First-principles data

According to GGA-PBEsol, Ga1 P1 (R-3m) ((11-20) plane strained biaxially by +1%, remaining dimensions unchanged) (remark: doubtful) has a low-frequency dielectric constant of 14.1. Measurements on unstrained Ga1 P1 (F-43m) find a static permittivity of 11 (298 K).

At the GGA-PBEsol level, Ba2MnCdO4 (P4/mmm) (+1.2% biaxial strain in the (001) plane) shows a volume of 17.2 A^3/atom.